{"compound": "aqueous [WO2(C7H4O3)(OH)(H2O)]⁻", "system": "distorted octahedral, singlet, ligand bound by 1 carboxyl O and 1 phenolic O; ligand, in any protonation state: salicylate", "method": "B3LYP-D4/C-PCM with no outer waters", "bond length from W to the ligand's carboxyl O [Å]": 2.026, "bond length from W to the ligand's phenolic O [Å]": 2.049, "shortest bond length from W to oxo [Å]": 1.741, "longest bond length from W to oxo [Å]": 1.752, "bond length from W to hydroxide [Å]": 1.935, "bond length from W to water [Å]": 2.451}